We ran DFT (r2SCAN) on β-Ga2O3 (-201) with a gold overlayer and found that its specific interfacial energy is 1.59 J/m2.
We ran DFT (r2SCAN) on silicon (110) with an IrGa overlayer and found that its specific interfacial energy is -0.20 J/m2.
When silicon (100) with a rhodium germanide overlayer is calculated with DFT (r2SCAN), the specific interfacial energy is 0.30 J/m2.
When Ga2AsSb (110) with a ScNi2 overlayer is calculated with DFT (r2SCAN), the specific interfacial energy is 0.13 J/m2.
We ran DFT (r2SCAN) on O-terminated diamond (111) with an AuGa2 overlayer and found that its specific interfacial energy is -3.19 J/m2.
We ran DFT (r2SCAN) on silicon (100) with a Sc3Si5 overlayer, with interfacial Al and found that its specific interfacial energy is 0.88 J/m2.
When gallium nitride (000-1) with a Mg3La overlayer is calculated with DFT (r2SCAN), the specific interfacial energy is -0.18 J/m2.
When gallium arsenide (110) with a LaRh2 overlayer is calculated with DFT (r2SCAN), the specific interfacial energy is -0.17 J/m2.
When aluminum nitride (000-1) with an YGa overlayer is calculated with DFT (r2SCAN), the specific interfacial energy is 1.73 J/m2.
We ran DFT (r2SCAN) on indium arsenide (100) with a nickel monosilicide overlayer and found that its specific interfacial energy is 1.30 J/m2.
We ran DFT (r2SCAN) on TaSi2 on InGaAs2(110) and found that its specific interfacial energy is 1.65 J/m2.
When Nb on 4H-SiC(0001) is calculated with DFT (r2SCAN), the specific interfacial energy is 0.59 J/m2.
We ran DFT (r2SCAN) on germanium (100) with a TaNi2 overlayer and found that its specific interfacial energy is 0.74 J/m2.
We ran DFT (r2SCAN) on SiGe (110) with a NbPtSi overlayer and found that its specific interfacial energy is 1.17 J/m2.
When zinc telluride (001) with a lanthanum overlayer is calculated with DFT (r2SCAN), the specific interfacial energy is -3.18 J/m2.
We ran DFT (r2SCAN) on 6H-SiC (0001) with a Nb3Au overlayer and found that its specific interfacial energy is 1.67 J/m2.
We ran DFT (r2SCAN) on gallium arsenide (110) with a Hf2Ga3 overlayer and found that its specific interfacial energy is 0.85 J/m2.
When 6H-SiC (0001) with a Pd3Sn overlayer is calculated with DFT (r2SCAN), the specific interfacial energy is 1.01 J/m2.
When 3C-SiC (100) with a MgIn overlayer is calculated with DFT (r2SCAN), the specific interfacial energy is 1.75 J/m2.
We ran DFT (r2SCAN) on O-terminated diamond (100) with a Pt3In overlayer and found that its specific interfacial energy is -0.37 J/m2.
When diamond (110) with an Y3Ge5 overlayer is calculated with DFT (r2SCAN), the specific interfacial energy is 3.71 J/m2.
We ran DFT (r2SCAN) on diamond (111) with a Zr2Rh overlayer and found that its specific interfacial energy is 2.59 J/m2.
When ZrPd3 on AlN(0001) is calculated with DFT (r2SCAN), the specific interfacial energy is 2.16 J/m2.
We ran DFT (r2SCAN) on NbH2 on AlN(10-10) and found that its specific interfacial energy is 2.34 J/m2.
We ran DFT (r2SCAN) on silicon (110) with a Rh2Ge overlayer and found that its specific interfacial energy is -1.38 J/m2.
We ran DFT (r2SCAN) on Er5Ga3 on 4H-SiC(0001) and found that its specific interfacial energy is 1.26 J/m2.
When boron phosphide (110) with a Pt3Sn overlayer is calculated with DFT (r2SCAN), the specific interfacial energy is 0.64 J/m2.
We ran DFT (r2SCAN) on SiGe (100) with a diruthenium phosphide overlayer and found that its specific interfacial energy is 0.60 J/m2.
When indium arsenide (110) with a Rh2Ge overlayer is calculated with DFT (r2SCAN), the specific interfacial energy is 0.83 J/m2.
We ran DFT (r2SCAN) on Zr5Ge3 on AlN(0001) and found that its specific interfacial energy is 2.13 J/m2.
When 3C-SiC (100) with a CaAg overlayer is calculated with DFT (r2SCAN), the specific interfacial energy is 1.43 J/m2.
We ran DFT (r2SCAN) on cadmium selenide (10-10) with a nickel arsenide overlayer and found that its specific interfacial energy is 0.84 J/m2.